{"formula": "In3TeIS", "sg": "P3m1", "xc": "SevenNet-l3i5 (machine-learned potential)", "remark": "without LO-TO splitting", "top optical phonon [cm⁻¹]": 155}
{"formula": "monoclinic GaAlIn₄N₆", "sg": "Pm, monoclinic", "case": "uniaxial strain ∥ [100]: +1%", "xc": "r²SCAN", "energy relative to the unstrained cell [meV/atom]": 0.833, "uniaxial stress, positive in tension [GPa]": 1.937}
{"formula": "Nb10FeCo", "sg": "I4/mmm", "xc": "PET-OMat-S (machine-learned potential)", "volume [Å³ per atom]": 17.1}
{"formula": "trigonal ordered Sr₀.₅Ca₀.₅CuGa", "sg": "P3̄m1, trigonal", "xc": "HSE", "bulk modulus [GPa]": 37}